compound  symmetry  functional  directionally averaged hole effective mass (harmonic mean) [m_e]
K$_{6}$B$_{2}$Sb$_{2}$AsP  P1, no. 1  TASK  1.415